Simulation summary

harmonic transition-state theory on r²SCAN+rVV10//rev-vdW-DF2 predicts that the reaction Mo(CH2CHCH2)Cp(CO)2* → MoCp(CO)2* + CH2CHCH2* on Mo(321) precovered with 1.8 (Cp) per nm² (A = 1.67 nm²) (remark: the same calculation in rev-vdW-DF2 missed its lab check on clean surfaces' barriers; an adsorbate's ring lies on the surface, and has nearly left its metal; it may split as it lands; the barrier may be far too high, as the path may not begin at the reactant's lowest pose; DFT didn't follow the whole path; may be too fast, as any rise to the separated fragments isn't counted) has a base-10 logarithm of the forward reaction rate constant in s⁻¹ at 200 °C of 4.0, a base-10 logarithm of the forward reaction rate constant in s⁻¹ at 300 °C of 5.8 and a base-10 logarithm of the forward reaction rate constant in s⁻¹ at 400 °C of 7.1.
harmonic transition-state theory on rev-vdW-DF2 predicts that the reaction SiClI2* → SiI2* + Cl* on Si/Ti-terminated Ti5Si3(0001) (remark: this method missed its lab check on barriers; the program warned about an electronic state; an earlier saddle may be higher; further bonds break past the saddle) has a base-10 logarithm of the forward reaction rate constant in s⁻¹ at 200 °C of 10.9, a base-10 logarithm of the forward reaction rate constant in s⁻¹ at 300 °C of 11.3, a base-10 logarithm of the forward reaction rate constant in s⁻¹ at 400 °C of 11.5 and a lg(k$_{rev}$/s⁻¹) at 300 °C, site-normalised, unit coverages of -1.6.
harmonic transition-state theory on rev-vdW-DF2 predicts that the bimolecular surface step on Al/Co-terminated CoAl(110) that takes Co(tmeda)Cl₂* + AlCl₃* to Co(tmeda)Cl* + AlCl₄* (tmeda: tetramethylethylenediamine) (remark: this method missed its lab check on barriers; the program warned about an electronic state; a lower minimum lies just before the saddle; only an estimate, as no saddle converged; further bonds break past the saddle) has a log10 k$_{fwd}$ (s⁻¹ per site, unit coverages) at 200 °C of 6.9, a log10 k$_{fwd}$ (s⁻¹ per site, unit coverages) at 300 °C of 7.6 and a log10 k$_{fwd}$ (s⁻¹ per site, unit coverages) at 400 °C of 8.0.
harmonic transition-state theory on RPBE//rev-vdW-DF2 gives the reaction SiH3Cl* → SiH2Cl* + H* on Si-terminated PtSi(011) (axes b < a < c) precovered with 3.8 CH2CHCH2 per nm² (1.58 nm² cell) (remark: the reactant is unbound in this method, so this means little) a base-10 logarithm of the forward reaction rate constant in s⁻¹ at 200 °C of 3.9, a base-10 logarithm of the forward reaction rate constant in s⁻¹ at 300 °C of 5.2 and a base-10 logarithm of the forward reaction rate constant in s⁻¹ at 400 °C of 6.1.